Computed values

| Formula | Space group | System | Functional | Result |
|---|---|---|---|---|
| Sn1 Te4 Zr1 | P3m1, trigonal | -0.8% biaxial strain in the (0001) plane | PBE+D3(BJ) | average DOS within approximately ±0.2 eV of the Fermi level 0.430 states/eV per atom; E_strain 0.989 meV/atom; average in-plane stress (tensile positive) -0.619 GPa |
| As2 W1 | C2/m, monoclinic | - | r²SCAN+rVV10 | average DOS within approximately ±0.2 eV of the Fermi level 0.353 states/eV per atom |